Relaxed structures from a DFT study of H on O's site in a stack of amorphous HfO2 and amorphous SiO2 between TiN(001) electrodes with 1.7 more O per nm²

They can include metastable forms and reference structures, such as a clean host or a free molecule. Learned potentials proposed many of the starting structures, and made any amorphous part.

A periodic cell (HHf35N65O121Si24Ti65), relaxed in r2SCAN:
311
Lattice="10.79 0 0 0 10.79 0 -0.2897 2.055 31.5144" pbc="T T T"
N 6.387 0.279 0.047
N 3.935 1.929 0.048
N 5.538 4.402 0.018
N 0.568 7.708 0.002
N 8.866 9.394 0.033
N 2.244 10.206 0.032
N 8.06 2.725 0.102
Ti 3.49 3.999 0.137
N 9.704 5.259 0.071
Ti 1.007 5.678 0.131
Ti 5.12 6.477 0.138
N 7.188 6.864 0.072
Ti 2.651 8.127 0.136
N 4.688 8.536 0.059
Ti 4.313 10.616 0.07
Ti 5.965 2.315 0.161
Ti 6.42 0.25 2.142
N 8.48 0.672 2.096
Ti 10.552 1.082 2.071
N 1.816 1.5 2.077
Ti 3.865 1.891 2.128
N 5.983 2.325 2.124
Ti 8.116 2.736 2.117
N 10.133 3.161 2.083
Ti 1.376 3.525 2.124
N 3.481 3.987 2.115
N 7.636 4.81 2.101
Ti 9.673 5.234 2.116
N 0.982 5.651 2.102
Ti 3.057 6.063 2.12
N 5.147 6.484 2.116
Ti 7.253 6.907 2.122
N 9.29 7.317 2.088
Ti 0.523 7.757 2.13
N 2.638 8.149 2.11
Ti 4.747 8.575 2.147
N 6.815 8.972 2.088
Ti 8.882 9.396 2.106
N 0.156 9.811 2.067
Ti 2.208 10.257 2.109
N 4.315 10.631 2.115
Ti 5.6 4.411 2.156
N 10.545 1.092 4.228
N 3.892 1.916 4.249
Ti 5.98 2.32 4.218
N 8.056 2.743 4.24
N 1.402 3.574 4.224
Ti 3.474 3.992 4.219
N 5.565 4.405 4.235
N 9.706 5.237 4.225
Ti 0.999 5.662 4.201
N 3.068 6.07 4.24
Ti 5.138 6.484 4.219
N 7.229 6.894 4.238
N 0.577 7.737 4.22
Ti 2.65 8.145 4.226
N 4.742 8.559 4.237
Ti 6.826 8.981 4.218
N 8.885 9.389 4.216
Ti 0.163 9.813 4.247
N 2.236 10.227 4.248
Ti 4.316 10.637 4.241
N 6.402 11.041 4.239
Ti 8.472 0.677 4.289
Ti 1.826 1.5 4.285
Ti 10.122 3.154 4.274
Ti 7.645 4.812 4.265
Ti 9.297 7.311 4.266
N 5.976 2.325 6.341
Ti 1.38 3.585 6.334
N 3.476 4 6.321
Ti 5.568 4.414 6.311
Ti 9.704 5.241 6.319
N 0.992 5.664 6.342
N 5.157 6.484 6.323
Ti 0.579 7.74 6.314
N 2.669 8.151 6.332
Ti 4.769 8.556 6.322
Ti 8.892 9.379 6.326
Ti 6.405 11.022 6.336
N 8.472 0.67 6.37
Ti 10.551 1.08 6.365
N 1.819 1.508 6.375
Ti 3.892 1.932 6.399
Ti 8.043 2.752 6.371
N 10.114 3.16 6.387
N 7.637 4.818 6.369
Ti 3.089 6.074 6.378
Ti 7.22 6.894 6.37
N 9.304 7.309 6.377
N 6.828 8.971 6.389
N 0.171 9.807 6.372
Ti 2.242 10.221 6.39
N 4.324 10.632 6.363
Ti 8.443 0.639 8.436
Ti 1.774 1.56 8.434
Ti 5.96 2.343 8.422
Ti 10.123 3.214 8.445
N 1.372 3.619 8.436
Ti 3.46 4.027 8.371
N 5.544 4.41 8.358
N 9.718 5.228 8.407
Ti 0.947 5.688 8.436
Ti 5.189 6.496 8.392
N 0.593 7.74 8.424
Ti 2.678 8.149 8.404
N 4.796 8.574 8.385
N 8.907 9.378 8.406
Ti 4.39 10.57 8.375
N 10.55 1.093 8.538
N 3.881 1.918 8.526
Ti 7.633 4.764 8.463
N 3.091 6.079 8.52
N 7.242 6.886 8.544
Ti 9.35 7.297 8.475
Ti 0.144 9.75 8.457
N 6.391 11.031 8.459
N 8.039 2.734 8.589
Ti 6.861 9.027 8.594
N 2.286 10.222 8.662
O 5.87 2.466 10.444
O 2.966 8.088 10.382
O 3.159 4.03 10.538
O 7.6 4.738 10.488
O 1.051 5.821 10.539
O 5.216 6.433 10.498
O 9.235 7.092 10.519
O 0.231 9.892 10.455
O 8.519 11.47 10.459
O 1.703 1.894 10.562
O 7.142 8.885 10.597
Hf 3.884 2.094 10.696
O 10.112 3.038 10.677
Hf 3.281 6.128 10.706
Hf 7.204 6.757 10.782
Hf 7.793 2.723 10.991
Hf 2.197 9.8 11.033
Hf 10.614 0.995 11.08
O 3.987 10.846 11.196
Hf 1.056 3.953 11.402
Hf 10.544 7.113 11.997
Hf 7.912 10.171 12.055
O 1.479 8.211 12.305
O 6.842 1.179 12.478
O 1.33 11.099 12.474
O 10.545 5.076 12.62
O 2.656 5.512 12.599
O 9.412 1.096 12.666
O 3.955 2.184 12.711
O 9.368 8.826 12.688
O 7.972 3.478 12.889
O 7.122 6.643 12.852
O 6.122 9.535 12.959
O 5.16 4.5 13.286
Hf 4.951 11.234 13.251
O 1.474 3.13 13.359
Hf 2.287 7.2 13.846
O 4.199 7.606 13.797
Hf 3.417 3.975 13.983
Hf 6.954 4.841 13.96
O -0.087 7.143 14.066
Hf 8.106 1.792 14.159
Hf 6.107 7.913 14.174
Hf 1.853 1.071 14.277
O 3.37 10.418 14.294
O 8.233 10.452 14.373
Hf 10.63 4.61 14.609
Hf 9.835 9.001 14.731
O 9.864 2.763 14.884
O 3.528 2.136 15.043
O 1.813 5.481 15.021
O 0.258 10.72 14.974
O 5.983 11.709 14.959
O 8.756 5.337 15.087
O 6.87 3.296 15.419
O 6.249 6.225 15.376
O 8.003 8.173 15.447
O 1.848 8.41 15.397
O 5.513 9.123 15.771
O 4.222 4.301 15.857
O 1.312 2.053 16.216
Hf 3.555 9.227 16.246
O 8.271 1.412 16.256
Hf 5.048 2.338 16.296
Hf 7.157 10.308 16.258
Hf 10.3 1.136 16.502
O 3.515 7.041 16.548
O 10.346 7.863 16.52
O -0.104 5.316 16.713
Hf 8.66 6.576 16.724
Hf 1.419 6.786 16.775
O 9.23 10.073 16.849
Hf 5.051 5.762 16.915
O 3.217 10.962 17.029
Hf 7.92 3.123 17.402
O 6.168 11.731 17.513
O 6.035 3.978 17.684
O 9.867 2.77 17.769
O 6.875 6.671 17.915
Hf 2.158 1.608 18.03
O 1.481 8.513 18.042
O 3.998 2.598 18.14
O 0.524 11.054 18.073
O 6.955 9.424 18.177
Hf 10.294 9.128 18.282
O 4.154 8.984 18.546
Hf 0.037 4.365 18.576
O 1.629 5.815 18.593
O 9.431 7.229 18.734
O 4.474 6.214 18.786
O 1.414 3.129 19.087
O 7.398 2.341 19.21
Hf 5.767 7.866 19.23
Hf 5.464 3.22 19.448
Hf 6.961 11.032 19.359
Hf 2.455 9.295 19.598
Hf 8.348 5.969 19.933
O 8.92 10.477 19.87
O 2.67 11.394 19.938
H 7.449 7.585 20.129
Hf 2.895 5.928 20.168
O 0.345 9.352 20.241
O 5.253 12.068 20.165
O 6.694 4.739 20.363
O 10.101 4.812 20.491
O 6.241 9.499 20.633
O 4.33 4.449 20.736
O 2.672 7.771 20.703
Si 3.871 11.721 20.968
O 5.228 6.923 21.06
Si 9.974 10.132 21.084
Si 5.561 5.397 21.38
O 1.651 5.194 21.541
O 4.092 10.289 21.703
O -0.173 11.39 21.843
Si 0.22 4.598 21.902
O 8.171 6.168 21.909
O 3.734 2.166 21.995
Si 5.64 9.856 22.085
O 9.273 9.179 22.196
O 0.324 3.042 22.32
O 6.482 11.178 22.536
O 5.613 5.08 22.939
Si 0.41 1.59 22.976
O 10.247 5.294 23.145
O 5.637 8.811 23.299
Si 8.773 5.941 23.376
O 1.934 11.954 23.368
Si 3.337 1.922 23.574
O 6.59 2.779 23.589
O 0.577 8.448 23.589
Si 9.751 8.691 23.68
Si 6.194 12.04 23.894
O 3.141 9.18 24.021
Si 6.377 4.298 24.128
O 8.959 7.366 24.113
O 4.589 11.877 24.195
O 7.813 5.011 24.314
O 10.422 12.195 24.381
O 3.171 3.222 24.508
Si 4.576 8.589 24.495
Si 1.7 8.863 24.684
O 4.324 7.025 24.832
O 9.486 9.812 24.81
O 7.058 11.432 25.074
O 5.412 4.252 25.436
O 1.192 10.202 25.418
Si 10.523 10.916 25.398
O 1.915 7.648 25.744
Si 3.855 3.935 25.812
O 5.061 9.233 25.904
O 2.97 5.248 26.122
Si 3.262 6.806 26.064
Si 7.143 11.565 26.688
O 10.24 11.362 26.896
O 7.86 2.193 26.968
O 3.759 3.127 27.195
O 7.861 10.2 27.176
O 5.613 11.727 27.216
O 3.944 7.4 27.423
Si 4.876 8.737 27.459
O 8.202 4.794 27.588
O 8.648 7.485 27.602
O 1.702 12.424 27.648
O 10.179 3.002 27.821
Si 8.579 3.253 27.968
Si 0.112 12.35 28
Si 7.883 8.863 28.11
O 6.291 8.461 28.154
O 4.149 9.899 28.349
Si 2.82 2.542 28.385
Si 8.524 6.11 28.515
Si 4.993 11.279 28.64
O 3.924 12.399 29.241
O 2.069 3.512 29.411
O 9.794 5.636 29.432
O 8.096 2.904 29.47
O 8.656 9.258 29.473
O -0.102 11.781 29.477
O 7.335 6.486 29.557
O 6.245 11.06 29.593
Ti 9.892 5.263 31.25
Ti 8.155 2.759 31.282
Ti 1.606 3.568 31.268
Ti 8.957 9.336 31.272
Ti -0.132 11.83 31.316
Ti 7.291 6.833 31.361
Ti 6.511 11.052 31.444
N 10.276 3.175 31.502
N 1.135 5.631 31.498
N 2.774 8.121 31.488

A periodic cell (HHf35N65O121Si24Ti65), relaxed in HSE06:
311
Lattice="10.79 0 0 0 10.79 0 -0.2897 2.055 31.5144" pbc="T T T"
N 10.559 1.123 0.03
N 1.424 3.566 0.028
N 5.533 4.415 0.049
N 0.559 7.714 0.046
N 6.372 0.279 0.066
N 3.915 1.928 0.062
N 8.055 2.745 0.134
N 9.695 5.271 0.114
N 7.185 6.845 0.129
N 4.665 8.541 0.1
N 8.865 9.4 0.058
N 2.249 10.226 0.09
Ti 4.316 10.609 0.106
Ti 5.949 2.29 0.204
Ti 3.471 4.025 0.171
Ti 1.036 5.691 0.174
Ti 5.062 6.488 0.175
Ti 2.635 8.11 0.174
N 8.466 0.68 2.116
Ti 10.562 1.072 2.106
N 1.808 1.509 2.098
Ti 3.853 1.9 2.135
N 5.975 2.334 2.145
Ti 8.116 2.739 2.123
N 10.124 3.168 2.086
N 3.474 3.988 2.134
N 7.63 4.804 2.113
Ti 9.63 5.249 2.146
N 0.97 5.653 2.122
Ti 3.058 6.056 2.1
N 5.141 6.489 2.135
Ti 7.242 6.896 2.12
N 9.286 7.325 2.099
N 2.626 8.155 2.123
N 6.804 8.98 2.086
N 0.144 9.814 2.069
Ti 2.2 10.291 2.136
N 4.315 10.634 2.128
Ti 6.407 0.28 2.161
Ti 1.358 3.497 2.161
Ti 5.619 4.419 2.19
Ti 0.509 7.786 2.175
Ti 4.763 8.574 2.182
Ti 8.853 9.387 2.151
N 10.534 1.101 4.23
Ti 5.963 2.285 4.184
N 8.048 2.755 4.233
N 1.401 3.575 4.215
Ti 3.465 4.021 4.215
N 5.546 4.41 4.236
N 9.699 5.23 4.214
Ti 1.031 5.687 4.199
N 3.067 6.078 4.246
Ti 5.088 6.508 4.209
N 7.221 6.895 4.233
N 0.558 7.741 4.208
Ti 2.611 8.122 4.243
N 4.728 8.565 4.234
Ti 6.839 9.017 4.198
N 8.883 9.394 4.217
Ti 0.126 9.802 4.234
N 2.227 10.233 4.242
N 6.395 11.035 4.24
Ti 8.414 0.707 4.325
Ti 1.851 1.506 4.309
N 3.878 1.922 4.254
Ti 10.117 3.176 4.28
Ti 7.611 4.781 4.289
Ti 9.318 7.281 4.293
Ti 4.352 10.641 4.26
Ti 10.574 1.067 6.34
N 5.968 2.325 6.33
Ti 1.352 3.554 6.293
N 3.469 4.007 6.299
Ti 5.588 4.441 6.274
Ti 9.659 5.258 6.273
N 0.984 5.67 6.329
N 5.145 6.487 6.295
Ti 0.583 7.77 6.258
N 2.665 8.156 6.319
Ti 4.779 8.542 6.283
Ti 8.863 9.358 6.287
N 4.311 10.635 6.347
Ti 6.383 11.025 6.316
N 8.465 0.667 6.354
N 1.812 1.522 6.357
Ti 3.854 1.956 6.403
Ti 8.044 2.761 6.368
N 10.099 3.165 6.382
N 7.63 4.823 6.365
Ti 3.132 6.063 6.395
Ti 7.172 6.886 6.371
N 9.291 7.309 6.373
N 6.821 8.981 6.381
N 0.156 9.805 6.377
Ti 2.231 10.266 6.351
Ti 3.462 4.043 8.335
N 5.53 4.417 8.328
N 4.796 8.581 8.345
Ti 4.421 10.568 8.326
Ti 8.393 0.677 8.386
Ti 1.787 1.559 8.385
Ti 5.941 2.32 8.401
Ti 10.129 3.259 8.398
N 1.368 3.62 8.4
Ti 7.604 4.723 8.421
N 9.708 5.223 8.378
Ti 0.956 5.7 8.388
Ti 5.162 6.527 8.357
Ti 9.371 7.259 8.427
N 0.583 7.753 8.393
Ti 2.628 8.151 8.357
N 8.904 9.381 8.368
Ti 0.077 9.734 8.433
N 6.385 11.035 8.442
N 10.554 1.091 8.502
N 3.874 1.921 8.501
N 3.078 6.094 8.485
N 7.235 6.893 8.508
N 8.035 2.74 8.574
Ti 6.876 9.059 8.604
N 2.284 10.231 8.612
O 2.948 8.102 10.322
O 8.51 0.684 10.416
O 5.865 2.458 10.405
O 7.585 4.739 10.444
O 0.23 9.887 10.395
O 1.694 1.903 10.513
O 3.146 4.042 10.511
O 1.053 5.822 10.498
O 5.208 6.461 10.467
O 9.23 7.09 10.472
O 7.144 8.892 10.539
O 10.11 3.048 10.627
Hf 3.275 6.139 10.644
Hf 3.867 2.102 10.654
Hf 7.195 6.743 10.733
Hf 10.607 1 10.995
Hf 7.783 2.726 10.952
Hf 2.201 9.815 10.983
O 3.98 10.859 11.151
Hf 1.049 3.953 11.347
Hf 10.54 7.123 11.948
Hf 7.924 10.182 12.033
O 1.476 8.213 12.254
O 1.317 11.113 12.41
O 6.856 1.189 12.451
O 9.414 1.091 12.604
O 10.577 5.089 12.582
O 2.735 5.571 12.58
O 3.973 2.19 12.67
O 9.365 8.821 12.656
O 7.103 6.65 12.815
O 7.979 3.487 12.853
O 6.127 9.544 12.91
Hf 4.988 11.271 13.213
O 1.518 3.148 13.295
O 5.19 4.486 13.269
Hf 2.256 7.199 13.808
Hf 3.439 3.993 13.947
Hf 6.973 4.854 13.946
O -0.075 7.145 14.016
O 4.15 7.763 13.952
Hf 8.169 1.81 14.112
Hf 1.837 1.121 14.207
Hf 6.138 7.937 14.164
O 3.353 10.456 14.22
O 8.235 10.452 14.335
Hf 10.632 4.655 14.587
Hf 9.841 8.995 14.705
O 9.93 2.784 14.816
O 0.249 10.732 14.913
O 5.981 11.732 14.937
O 3.537 2.158 15.007
O 1.824 5.5 14.993
O 8.772 5.365 15.063
O 6.23 6.236 15.332
O 6.91 3.309 15.406
O 8.021 8.161 15.406
O 1.79 8.395 15.372
O 5.578 9.164 15.74
O 4.24 4.331 15.827
Hf 3.57 9.228 15.972
O 8.329 1.42 16.175
O 1.358 1.976 16.192
Hf 5.074 2.394 16.251
Hf 7.183 10.355 16.252
Hf 10.339 1.111 16.484
O 10.343 7.856 16.511
O 3.534 7.121 16.577
O -0.074 5.314 16.703
Hf 8.662 6.579 16.727
Hf 1.44 6.804 16.795
O 9.236 10.071 16.835
Hf 5.059 5.796 16.912
O 3.238 10.812 17.018
Hf 7.91 3.057 17.411
O 6.288 11.85 17.488
O 9.861 2.746 17.731
O 6.037 3.982 17.665
O 6.854 6.706 17.866
Hf 2.221 1.512 18
O 0.536 11.008 18.048
O 4.028 2.545 18.089
O 1.444 8.446 18.113
O 6.932 9.481 18.179
Hf 10.294 9.114 18.288
Hf 0.074 4.32 18.549
O 1.661 5.759 18.587
O 9.4 7.223 18.72
O 4.483 6.187 18.791
O 4.188 8.982 18.824
O 1.422 3.042 18.998
O 7.395 2.363 19.268
Hf 5.774 7.857 19.269
Hf 5.468 3.217 19.428
Hf 6.966 11.042 19.394
Hf 2.438 9.24 19.664
Hf 8.378 5.929 19.941
O 8.899 10.523 19.927
O 2.674 11.36 19.952
Hf 2.906 5.908 20.185
H 7.455 7.534 20.17
O 5.243 12.065 20.165
O 6.691 4.76 20.344
O 0.288 9.343 20.251
O 10.132 4.775 20.473
O 4.348 4.415 20.745
O 6.299 9.494 20.685
O 2.556 7.704 20.774
Si 3.874 11.696 20.978
O 5.177 6.896 21.076
Si 9.955 10.133 21.12
Si 5.564 5.38 21.383
O 1.679 5.085 21.524
O 4.113 10.279 21.729
Si 0.23 4.558 21.898
O 8.204 6.128 21.911
O -0.142 11.354 21.888
O 3.723 2.133 22.01
Si 5.659 9.855 22.115
O 9.266 9.185 22.241
O 0.267 3.01 22.347
O 6.486 11.177 22.582
O 5.646 5.059 22.938
Si 0.401 1.573 23.02
O 10.281 5.292 23.133
O 5.636 8.808 23.328
Si 8.802 5.919 23.378
O 1.928 11.981 23.427
Si 3.343 1.926 23.594
O 6.604 2.769 23.633
O 0.578 8.44 23.623
Si 9.755 8.679 23.712
Si 6.196 12.036 23.937
Si 6.397 4.294 24.143
O 8.973 7.343 24.119
O 3.138 9.17 24.054
O 4.591 11.886 24.224
O 7.84 4.994 24.319
O 10.411 12.161 24.419
O 3.2 3.237 24.517
Si 4.574 8.585 24.52
Si 1.7 8.849 24.718
O 4.324 7.023 24.858
O 9.493 9.78 24.862
O 7.053 11.434 25.125
Si 10.526 10.891 25.441
O 5.427 4.265 25.45
O 1.194 10.184 25.456
Si 3.872 3.937 25.829
O 1.919 7.635 25.775
O 5.057 9.226 25.929
Si 3.269 6.803 26.091
O 2.986 5.244 26.152
Si 7.149 11.562 26.735
O 10.257 11.346 26.94
O 7.863 2.188 27.023
O 3.759 3.121 27.209
O 7.872 10.203 27.23
O 5.624 11.717 27.268
O 3.95 7.397 27.447
Si 4.882 8.731 27.48
O 8.225 4.794 27.641
O 8.665 7.484 27.659
O 1.704 12.421 27.685
O 10.18 2.985 27.867
Si 8.585 3.248 28.017
Si 0.12 12.339 28.042
O 6.299 8.453 28.168
Si 7.887 8.859 28.153
Si 2.827 2.539 28.405
O 4.157 9.887 28.377
Si 8.538 6.109 28.567
Si 4.992 11.266 28.68
O 3.923 12.393 29.265
O 2.076 3.504 29.438
O 8.099 2.912 29.518
O 9.793 5.643 29.501
O 8.644 9.248 29.527
O -0.085 11.783 29.527
O 7.335 6.488 29.593
O 6.227 11.043 29.65
Ti 8.145 2.767 31.319
Ti 1.643 3.578 31.284
Ti 9.893 5.266 31.309
Ti 8.975 9.318 31.308
Ti 7.258 6.818 31.378
Ti -0.18 11.84 31.355
N 2.769 8.129 31.461
Ti 6.526 11.103 31.484

A periodic cell (HHf35N65O121Si24Ti65), relaxed in HSE06:
311
Lattice="10.79 0 0 0 10.79 0 -0.2897 2.055 31.5144" pbc="T T T"
N 10.534 1.125 0.042
N 1.403 3.579 0.043
N 6.346 0.291 0.07
N 3.891 1.945 0.067
N 8.031 2.762 0.139
N 5.513 4.427 0.054
N 9.671 5.28 0.119
N 7.161 6.86 0.126
N 0.539 7.73 0.06
N 4.644 8.553 0.088
N 8.845 9.421 0.066
N 2.225 10.244 0.102
Ti 4.306 10.612 0.125
Ti 5.919 2.31 0.213
Ti 3.443 4.046 0.183
Ti 1.006 5.697 0.184
Ti 5.05 6.506 0.19
Ti 2.606 8.119 0.186
N 8.437 0.696 2.12
Ti 10.53 1.089 2.119
N 1.785 1.524 2.108
Ti 3.839 1.908 2.143
Ti 8.075 2.755 2.127
N 10.099 3.179 2.092
N 3.447 4.003 2.141
N 7.602 4.821 2.119
N 0.946 5.667 2.128
Ti 3.035 6.078 2.112
N 5.114 6.504 2.14
Ti 7.208 6.908 2.125
N 9.258 7.34 2.097
N 2.6 8.171 2.135
N 6.781 8.995 2.098
N 0.117 9.828 2.081
Ti 2.168 10.296 2.142
N 4.289 10.65 2.14
Ti 6.385 0.298 2.169
N 5.948 2.346 2.156
Ti 1.334 3.515 2.173
Ti 5.598 4.432 2.199
Ti 9.6 5.26 2.168
Ti 0.489 7.804 2.183
Ti 4.731 8.596 2.185
Ti 8.829 9.397 2.16
N 10.507 1.116 4.237
Ti 5.929 2.302 4.194
N 1.366 3.587 4.221
Ti 3.423 4.034 4.227
N 5.517 4.426 4.244
N 9.669 5.25 4.221
Ti 1 5.68 4.222
Ti 5.066 6.518 4.185
N 7.186 6.908 4.239
N 0.533 7.76 4.215
Ti 2.593 8.135 4.238
N 4.695 8.578 4.245
Ti 6.794 9.028 4.228
N 8.853 9.412 4.219
N 6.361 11.055 4.246
Ti 8.389 0.707 4.324
Ti 1.822 1.541 4.317
N 3.846 1.94 4.269
N 8.018 2.771 4.25
Ti 10.09 3.185 4.286
Ti 7.589 4.813 4.298
N 3.039 6.091 4.26
Ti 9.276 7.311 4.277
Ti 0.109 9.84 4.272
N 2.196 10.253 4.251
Ti 4.311 10.658 4.265
Ti 10.513 1.081 6.34
N 5.932 2.346 6.332
Ti 1.326 3.587 6.304
N 3.435 4.027 6.309
Ti 5.55 4.45 6.28
Ti 9.62 5.272 6.265
N 0.954 5.686 6.333
N 5.112 6.509 6.297
Ti 0.56 7.786 6.271
N 2.633 8.172 6.321
Ti 4.718 8.565 6.288
Ti 8.863 9.38 6.287
N 4.287 10.65 6.349
Ti 6.36 11.045 6.33
N 8.425 0.689 6.36
N 1.781 1.538 6.37
Ti 3.856 1.967 6.433
Ti 7.985 2.792 6.414
N 10.064 3.184 6.385
N 7.592 4.84 6.358
Ti 3.104 6.103 6.411
Ti 7.133 6.89 6.398
N 9.259 7.325 6.374
N 6.787 8.996 6.381
N 0.122 9.826 6.377
Ti 2.195 10.259 6.382
Ti 3.426 4.052 8.335
N 5.494 4.438 8.344
Ti 4.386 10.587 8.329
Ti 8.36 0.666 8.387
Ti 1.736 1.609 8.39
Ti 5.891 2.331 8.408
Ti 10.094 3.27 8.388
N 1.328 3.639 8.435
Ti 7.57 4.778 8.403
N 9.668 5.249 8.377
Ti 0.905 5.705 8.367
Ti 5.122 6.538 8.375
Ti 9.344 7.299 8.413
N 0.556 7.77 8.406
Ti 2.613 8.153 8.365
N 4.745 8.589 8.357
N 8.872 9.395 8.376
Ti 0.054 9.758 8.418
N 10.519 1.116 8.533
N 3.82 1.936 8.522
N 3.034 6.105 8.485
N 7.209 6.91 8.514
Ti 6.828 9.064 8.49
N 6.343 11.061 8.461
N 7.997 2.76 8.599
N 2.257 10.253 8.682
O 8.478 0.701 10.429
O 2.903 8.106 10.385
O 0.168 9.902 10.418
O 5.801 2.498 10.474
O 7.562 4.78 10.484
O 0.989 5.828 10.546
O 5.168 6.477 10.523
O 9.211 7.112 10.494
O 1.636 1.95 10.559
Hf 3.823 2.124 10.64
O 3.1 4.048 10.552
Hf 3.24 6.143 10.61
O 7.109 8.917 10.567
O 10.067 3.076 10.659
Hf 7.149 6.795 10.655
Hf 7.746 2.798 10.838
Hf 2.161 9.836 10.906
Hf 10.561 1.009 10.981
O 3.976 10.867 11.216
Hf 1.009 3.951 11.313
Hf 10.479 7.063 11.956
Hf 7.886 10.169 11.952
O 1.363 8.198 12.292
O 1.327 11.12 12.402
O 6.803 1.132 12.459
O 9.408 1.045 12.637
O 2.769 5.587 12.609
O 9.345 8.838 12.644
O 3.797 2.159 12.738
O 10.561 5.08 12.656
O 7.091 6.626 12.846
O 7.979 3.434 12.852
O 6.096 9.495 12.95
Hf 4.95 11.239 13.125
O 5.203 4.432 13.327
O 1.43 3.192 13.427
Hf 2.198 7.183 13.785
Hf 7.003 4.824 13.878
Hf 3.423 4.003 13.981
O 4.088 7.748 14.035
Hf 1.882 1.121 14.145
Hf 8.109 1.745 14.077
O 10.611 7.147 14.141
Hf 6.074 7.894 14.122
O 3.365 10.425 14.246
O 8.232 10.442 14.347
Hf -0.053 4.487 14.602
Hf 9.867 9.052 14.578
O 9.872 2.679 14.91
O 0.3 10.731 14.856
O 5.984 11.674 14.921
O 1.873 5.503 14.96
O 3.552 2.154 15.085
O 8.772 5.162 15.223
O 8.047 8.177 15.341
O 6.913 3.258 15.388
O 6.341 6.197 15.404
O 1.679 8.347 15.44
O 5.57 9.054 15.794
O 4.26 4.325 15.871
Hf 3.532 9.181 15.941
O 1.365 1.948 16.197
Hf 5.128 2.329 16.225
Hf 7.177 10.283 16.189
O 8.277 1.361 16.27
Hf 10.335 1.073 16.414
Hf 8.398 6.595 16.553
O 3.483 7.091 16.623
O 0.228 4.993 16.651
O 9.37 9.97 16.717
Hf 1.386 6.735 16.796
Hf 5.017 5.811 16.926
O 10.149 7.509 17.108
O 3.195 10.721 17.051
Hf 8.048 3.188 17.237
O 6.142 11.592 17.48
O 6.134 4.01 17.675
O 9.918 2.659 17.757
O 6.795 6.76 17.812
Hf 2.265 1.482 17.953
O 4.101 2.5 18.098
O 0.539 11.004 18.055
O 8.781 4.988 18.22
O 1.483 8.451 18.159
O 7.132 9.376 18.161
Hf 10.364 9.229 18.342
Hf 0.14 4.221 18.531
O 1.581 5.794 18.655
O 4.507 6.243 18.847
O 4.296 8.993 18.808
O 7.474 2.265 19.021
O 1.563 3.044 19.028
Hf 5.884 7.945 19.184
Hf 7.051 11.023 19.285
Hf 5.589 3.126 19.372
H 8.856 7.522 19.506
Hf 2.541 9.164 19.686
O 9.033 10.415 19.878
O 2.763 11.287 19.923
Hf 2.908 5.782 20.136
O 5.366 12.005 20.148
Hf 8.395 5.718 20.176
O 0.415 9.283 20.327
O 10.173 4.714 20.541
O 6.96 4.272 20.615
O 4.533 4.497 20.694
O 6.287 6.655 20.745
O 6.445 9.442 20.66
O 2.907 7.593 20.765
Si 3.966 11.653 20.934
Si 10.021 10.045 21.152
Si 5.846 5.223 21.374
O 1.726 5.078 21.576
O 4.241 10.243 21.683
O 3.803 2.111 21.945
O -0.154 11.302 21.921
Si 0.304 4.493 21.965
O 8.411 6.096 22.061
Si 5.789 9.841 22.089
O 0.381 2.931 22.303
O 9.308 9.095 22.256
O 6.602 11.158 22.575
Si 0.479 1.508 23.016
O 5.741 5.144 22.955
O 10.389 5.147 23.267
O 5.705 8.752 23.262
O 2.019 11.901 23.346
Si 3.414 1.887 23.54
O 6.624 2.791 23.593
Si 8.955 5.854 23.551
O 0.673 8.483 23.586
Si 9.848 8.659 23.74
Si 6.274 12.039 23.918
O 3.222 9.192 24.026
Si 6.44 4.299 24.17
O 9.159 7.293 24.235
O 4.666 11.852 24.157
O 7.897 4.964 24.405
O 10.522 12.166 24.433
O 3.244 3.186 24.473
Si 4.65 8.572 24.484
Si 1.787 8.876 24.702
O 4.372 7.012 24.796
O 9.569 9.79 24.847
O 7.12 11.467 25.119
O 5.437 4.25 25.435
O 1.267 10.192 25.462
Si -0.196 10.895 25.464
O 1.982 7.641 25.729
Si 3.876 3.912 25.803
O 5.146 9.204 25.883
Si 3.323 6.791 26.04
O 3.001 5.239 26.06
Si 7.18 11.576 26.747
O 10.279 11.348 26.943
O 7.875 2.211 27.025
O 3.745 3.127 27.187
O 7.899 10.21 27.221
O 5.642 11.719 27.238
O 4.014 7.379 27.386
Si 4.93 8.729 27.448
O 8.23 4.813 27.642
O 8.691 7.497 27.669
O 1.699 12.436 27.668
O 10.18 2.997 27.863
Si 8.587 3.27 28.038
Si 0.122 12.356 28.058
O 6.329 8.464 28.156
Si 7.918 8.874 28.171
O 4.171 9.886 28.304
Si 2.821 2.545 28.405
Si 8.544 6.124 28.586
Si 4.996 11.267 28.654
O 3.92 12.385 29.229
O 2.079 3.511 29.433
O 8.087 2.926 29.524
O 9.792 5.645 29.513
O 8.655 9.274 29.541
O -0.089 11.794 29.531
O 7.33 6.509 29.591
O 6.219 11.046 29.633
Ti 8.115 2.772 31.339
Ti 1.637 3.59 31.306
Ti 9.869 5.277 31.337
Ti 8.957 9.332 31.345
Ti 7.246 6.836 31.385
Ti -0.211 11.868 31.369
N 2.741 8.14 31.469
Ti 6.497 11.108 31.487
